Simulation summary

According to PBE0@PBE, the (0001) surface of beta-Si3N4 (P63/m) (5.8 Å film) has an ionization potential (IP) of 7.47 eV.
According to r²SCAN, a Sb-on-P substitution (site 3 of 5) in monoclinic Al2GaIn2P5 (Cm, #8) (1 of 15 replaced) has a unit cell dimension a of 6.958 Å, a unit cell dimension b of 4.018 Å, a unit-cell parameter c of 16.58 Å, a mean distance between the dopant and its 4 nearest neighbours of 2.613 Å and a volume change per atom of 2.333 %.